DFT results

spinel zinc gallium oxide in Fd3̄m, Se_Zn center, 1 in every 4 substituted / vdW-DF-C09 (remark: doubtful) / calculated largest energy gap near the Fermi level 0.800 eV
MoPtPd in Imm2 / PBEsol / D(E) averaged from about 0.2 eV below to about 0.2 eV above EF 0.655 states/eV per atom / average vF 4.739 10⁵ m/s
FePt₂Au(112̄0) slab in R3̄m, film thickness 5.5 Å / r²SCAN+rVV10 / magnetic moment per atom 1.00 μ_B/atom
ZrTiPd in P4/mmm, (101) surface, 12.2 Å film / r²SCAN / mean NN distance 2.722 Å / distance between the top and bottom atomic planes of the slab 11.00 Å / shortest interatomic distance 2.550 Å
Na₄InBr₅(110) slab in I4/m, film thickness 13.5 Å / r²SCAN+rVV10 / calculated energy gap 2.90 eV
1T-zirconium(IV) telluride in P3̄m1, Mg_Zr center, 1 in every 9 substituted / LDA (remark: doubtful) / D(E) averaged from about 0.4 eV below to about 0.4 eV above EF 0.326 states/eV per atom
Ba2ZnIn3Ga4 in P-4m2, neutral Ga vacancy (site 3 of 3), 30-atom cell, from the pure elements / r²SCAN / ΔEf 1.25 eV
Cu₆Zn in R3̄ / r²SCAN / average volume per atom 11.7 Å³ per atom